MoO₁₂W₃ (space group P4/mmm) by HSE06@PBE -> computed bandgap 1.80 eV
HfO₈Ti₃ (space group P4̄m2) by PET-OMat-S+D3(BJ) (machine-learned potential) -> cell volume per atom 10.2 Å3/atom